Formula	Space group	Case	Theory	Result
CuCoPtS4	#74	absolute temperature 300 K	r2SCAN meta-GGA	lattice thermal conductivity within one 100 nm grain (a) 8.3 W/(m K); lattice thermal conductivity within one 100 nm grain (b) 9.3 W/(m K); lattice thermal conductivity within one 100 nm grain (c) 6.8 W/(m K)
UBi	#166	-	DFT (PBEsol)	resistivity at 300 K (a) 34 μΩ cm; resistivity at 300 K (c) 36 μΩ cm
NaHg2O2I	#180	-	r2SCAN meta-GGA	band edge's slope at 300 K (valence edge at a fixed lattice) 0.27 meV/K; band edge's zero point shift (valence edge at a fixed lattice) 78 meV; band edge's shift at 300 K (valence edge at a fixed lattice) 141 meV
AlRuF6	#148	-	HSE06 hybrid DFT	electronic permittivity 2.42; refractive index 1.56; birefringence 0.008; reflectance below the gap 0.047; electronic polarisability 7.01 Å³ per formula unit